Computed values

Crystal & System & Theory & Remark & Length of the breaking Si-H bond in the transition state [Å] & Imaginary frequency of the transition state (magnitude, rigid slab) [cm⁻¹] & net QTAIM charge on the adsorbate in the transition state [e] & ZPE correction to the forward barrier [eV] \\
\hline
SiH2I2* dissociation into SiHI2* and H* on Si-terminated Mo3Si(110) with 5.9 preadsorbed I atoms per nm² & 1.35 nm² cell & rev-vdW-DF2 & the layer rearranges into a higher form than its reference, and a lower one may exist & 2.81 & 247 & -0.74 & -0.06 \\
the reaction Si3H8* → SiH3SiHSiH3* + H* on Si-terminated MnP-type RhSi(011) (axes b < a < c) precovered with 10.1 F per nm² & 1.58 nm² cell & rev-vdW-DF2 & the layer has a lower arrangement that the search missed; the surface itself rearranges; counts from the reactant's rearranged layer; the top may be too high, as its layer is in a higher form than the reactant's; may include a further rebuilding of the surface; DFT didn't follow the whole path & 1.62 & 38 & 0.39 & -0.01 \\
H atom transfer from adsorbed SiHF to the Si-terminated Mo5Si3(110) surface, leaving SiF* & - & rev-vdW-DF2 & the barrier may be too low, as DFT didn't follow the whole path & 1.92 & 315 & -0.30 & -0.06 \\
the reaction Si2H6* → SiH3SiH2* + H* on Si-terminated IrSi(011) (axes b < a < c) precovered with 7.6 Si per nm² & 1.57 nm² cell & rev-vdW-DF2 & - & 1.67 & 106 & -0.23 & -0.05 \\
H loss from SiHCl3* to give SiCl3* and H* on the Si-terminated (112) facet of tetragonal-phase WSi2 already carrying 12.9 O adatoms per nm² & 1.24 nm² cell & rev-vdW-DF2 & the surface itself rearranges; may include a further rebuilding of the surface & 2.15 & 706 & -0.68 & -0.10 \\
Si3H8* → SiH3SiH2SiH2* + H* on the Si-terminated TaSi2(10-12) surface with 7.9 CH3O/nm² preadsorbed & 1.53 nm² cell & rev-vdW-DF2 & the layer has a lower arrangement that the search missed; the surface itself rearranges; counts from the reactant's rearranged layer; the top may be too high, as its layer is in a higher form than the reactant's; the search may have missed a lower arrangement of the layer; may include a further rebuilding of the surface; getting through the layer probably has a higher barrier & 2.06 & 445 & -0.72 & -0.04 \\
reaction SiH3Cl* → SiH2Cl* + H* on Si-terminated CoSi2(111) precovered with 2.7 Me-amd per nm² & 1.49 nm² cell, Me-amd: N,N'-dimethylacetamidinate & rev-vdW-DF2 & the layer has a lower arrangement that the search missed; DFT didn't follow the whole path & 1.60 & 70 & -0.46 & -0.07 \\
SiHOC(CH3)(CHC(CH3)(O))* → SiOC(CH3)(CHC(CH3)(O))* + H* on Ru(10-11) & - & rev-vdW-DF2 & the saddle is mainly another motion than the bond's breaking & 1.55 & 158 & -0.33 & -0.04 \\
reaction Si3H8* → SiH3SiHSiH3* + H* on Ru/Si-terminated CsCl-type RuSi(110) precovered with 12.3 O per nm² & 0.97 nm² cell & rev-vdW-DF2 & the layer has a lower arrangement that the search missed; the barrier may be too high, as the path starts above the reactants' lowest state; the surface itself rearranges; counts from the reactant's rearranged layer; the top may be too high, as its layer is in a higher form than the reactant's; the search may have missed a lower arrangement of the layer; may include a further rebuilding of the surface; a lower path, on which other bonds change too, may exist & 1.67 & 74 & 0.15 & 0.02 \\
H elimination from adsorbed Si3H8 to adsorbed SiH3SiHSiH3 on Si-terminated PtSi(011) (lattice axes b < a < c) carrying 6.3 Cl/nm² & 1.58 nm² cell & rev-vdW-DF2 & the surface itself rearranges & 1.97 & 313 & 0.34 & -0.02 \\